First-principles data

C$_2$H$_4$S$_2$ [Pna2$_1$, No. 33], +0.75% shear strain between [010] and [100]
functional: B3LYP
remark: doubtful: the cell may not be fully relaxed
computed E$_g$ (direct): 3.669 eV